## monoclinic Mn2PtCu8 (No. 12)
r²SCAN results
remark: not the ground state
mean Mn-site bond distance (CN = 12): 2.621 Å